HfMoSn$_2$Se$_8$, Ga-on-Sn substitution (Ga$_{Sn}$) in a sheet, 1-in-6 replacement by MS1 (remark: doubtful: the cells may differ in a second way, such as a distortion that only some of them made, so their differences needn't come from the stated change) → density of states within about 0.4 eV of the Fermi level 0.365 states/eV per atom
Sr2CuO2ClI (I4mm), neutral I vacancy, 35-atom cell by GGA-PBEsol → density of states within about 0.4 eV of the Fermi level 0.099 states/eV per atom
Sc$_5$S$_2$ (C2/c) by HSE → density of states within about 0.4 eV of the Fermi level 0.624 states/eV per atom
C54 titanium disilicide, K replacing Ti, K doping level: 6.25% by r²SCAN → density of states within about 0.4 eV of the Fermi level 0.363 states/eV per atom